compound	space group	theory	electronic density of states near the Fermi level (within about 0.4 eV) [states/eV per atom]
epsilon-Cu3Sn	Pmmn, No. 59	LDA	0.263